| formula | symmetry | system | theory | computed band gap [eV] |
|---|---|---|---|---|
| manganese nickel nitride (Mn₃NiN) | P-4m2, No. 115 | +2.4% biaxial strain in the (001) plane | AM05 | 0.00 |